DFT results

Sc-Ni-Pt-Au compound ScNi3PtAu (space group R3m, No. 160) by LDA (remark: doubtful: it includes the strain energy of another functional's geometry) -> E_mix (ref. ScNi4Au and ScPt4Au, both F-43m) -40.59 meV atom⁻¹